Computed values

gaseous WCpH (name: (cyclopentadienyl)hydridotungsten) was studied in binary-encounter-Bethe (BEB) theory on Hartree-Fock orbitals with an ωB97M-V threshold (remark: not checked against measurements; Hartree-Fock's electronic state may differ from DFT's), where its σ_max (total electron-impact ionization) equals 17.2 Å² and its E(σ_max) for electron-impact ionization equals 68 eV.

Within binary-encounter-Bethe (BEB) theory on Hartree-Fock orbitals with an ωB97M-V threshold, gaseous GaMe2(NCO) (name: (isocyanato)dimethylgallium) (remark: not checked against measurements) is found to have a σ_max (total electron-impact ionization) of 12.5 Å² and an E(σ_max) for electron-impact ionization of 83 eV.

Within binary-encounter-Bethe (BEB) theory on Hartree-Fock orbitals with an ωB97M-V threshold, gaseous Si(OH)(OtBu) (name: (tert-butoxo)(hydroxo)silicon) (remark: not checked against measurements) is found to have a σ_max (total electron-impact ionization) of 16.3 Å² and an E(σ_max) for electron-impact ionization of 78 eV.

gaseous GeF2Cl (name: chlorodifluorogermyl radical) was studied in binary-encounter-Bethe (BEB) theory on Hartree-Fock orbitals with an ωB97M-V threshold, where its σ_max (total electron-impact ionization) equals 7.20 Å².

gaseous Zr(NMe2)(OH) (name: (dimethylamido)(hydroxo)zirconium) was studied in binary-encounter-Bethe (BEB) theory on Hartree-Fock orbitals with an ωB97M-V threshold (remark: not checked against measurements; Hartree-Fock's electronic state may differ from DFT's; a ground state's spin is unsure; spin-contaminated), where its σ_max (total electron-impact ionization) equals 14.8 Å² and its E(σ_max) for electron-impact ionization equals 72 eV.

gaseous SiH3(NC4H8) (name: (pyrrolidino)silane) was studied in binary-encounter-Bethe (BEB) theory on Hartree-Fock orbitals with an ωB97M-V threshold (remark: not checked against measurements), where its σ_max (total electron-impact ionization) equals 16.1 Å² and its E(σ_max) for electron-impact ionization equals 73 eV.

gaseous RhCl2 (name: rhodium dichloride) was studied in binary-encounter-Bethe (BEB) theory on Hartree-Fock orbitals with an ωB97M-V threshold (remark: not checked against measurements; Hartree-Fock's electronic state may differ from DFT's), where its σ_max (total electron-impact ionization) equals 10.6 Å² and its E(σ_max) for electron-impact ionization equals 74 eV.

gaseous C4F10 (name: decafluorobutane) was studied in binary-encounter-Bethe (BEB) theory on Hartree-Fock orbitals with an ωB97M-V threshold (remark: its ionization threshold is unsure), where its σ_max (total electron-impact ionization) equals 14.0 Å².

gaseous In(NH2) (name: amidoindium) was studied in binary-encounter-Bethe (BEB) theory on Hartree-Fock orbitals with an ωB97M-V threshold (remark: not checked against measurements), where its σ_max (total electron-impact ionization) equals 7.11 Å² and its E(σ_max) for electron-impact ionization equals 72 eV.

Within binary-encounter-Bethe (BEB) theory on Hartree-Fock orbitals with an ωB97M-V threshold, gaseous SnH(OH)3 (name: hydridotrihydroxotin) (remark: not checked against measurements) is found to have a σ_max (total electron-impact ionization) of 8.67 Å² and an E(σ_max) for electron-impact ionization of 88 eV.

Within binary-encounter-Bethe (BEB) theory on Hartree-Fock orbitals with an ωB97M-V threshold, gaseous Te(SH) (name: (sulfanyl)tellurium) (remark: not checked against measurements) is found to have a σ_max (total electron-impact ionization) of 9.40 Å² and an E(σ_max) for electron-impact ionization of 54 eV.

gaseous SeH (name: selenium monohydride) was studied in binary-encounter-Bethe (BEB) theory on Hartree-Fock orbitals with an ωB97M-V threshold (remark: not checked against measurements), where its σ_max (total electron-impact ionization) equals 4.71 Å² and its E(σ_max) for electron-impact ionization equals 56 eV.

gaseous OsBr4 (name: osmium tetrabromide) was studied in binary-encounter-Bethe (BEB) theory on Hartree-Fock orbitals with an ωB97M-V threshold (remark: not checked against measurements; Hartree-Fock's electronic state may differ from DFT's; a ground state's spin is unsure), where its σ_max (total electron-impact ionization) equals 20.0 Å² and its E(σ_max) for electron-impact ionization equals 65 eV.

Within binary-encounter-Bethe (BEB) theory on Hartree-Fock orbitals with an ωB97M-V threshold, gaseous SnF(OH) (name: fluoro(hydroxo)tin) (remark: not checked against measurements) is found to have a σ_max (total electron-impact ionization) of 6.09 Å² and an E(σ_max) for electron-impact ionization of 84 eV.

Within binary-encounter-Bethe (BEB) theory on Hartree-Fock orbitals with an ωB97M-V threshold, gaseous ZrCpBr (name: bromo(cyclopentadienyl)zirconium) (remark: not checked against measurements; Hartree-Fock's electronic state may differ from DFT's) is found to have a σ_max (total electron-impact ionization) of 19.8 Å² and an E(σ_max) for electron-impact ionization of 66 eV.

gaseous Hf(SiCl3)Cl3 (name: trichloro(trichlorosilyl)hafnium) was studied in binary-encounter-Bethe (BEB) theory on Hartree-Fock orbitals with an ωB97M-V threshold (remark: not checked against measurements; Hartree-Fock's electronic state may differ from DFT's), where its σ_max (total electron-impact ionization) equals 23.5 Å² and its E(σ_max) for electron-impact ionization equals 72 eV.